The etch step (*O)SiF3 + H2(g) → *OH + SiHF3(g) (H2 breaking the last Si-O back bond; once the site has reacted with 2 HF) on α-cristobalite SiO₂(101) slab terminated by 4.9 single Si–OH groups per nm² of surface (in-plane cell area of 1.63 nm²) was studied in HSE06-D3(BJ)//r2SCAN+rVV10 with a CCSD(T) cluster correction (remark: not checked against measurements), where its adsorption energy ΔE_ads of the unreacted species (more negative = more strongly bound) equals -0.08 eV, its energy of reaction for infinitely separated reactants and products equals 1.24 eV, its E(adsorbed products) − E(separated reactants) equals 1.00 eV and its desorption energy E_des of the volatile product equals 0.23 eV.

Within RPBE//r2SCAN+rVV10, the etch step (*Si)2(*SiCl)SiCl + CF2(g) → (*Si)2SiCl-CF2-*SiCl (CF2 inserting into the Si-Si dimer bond) on Si(100)-(2×1), with one Cl on each dimer atom (1.18 nm² cell) (remark: not checked against measurements) is found to have an adsorption energy ΔE_ads of the unreacted species (more negative = more strongly bound) of 0.08 eV and an E_rxn (product minus isolated reactants) of -1.04 eV.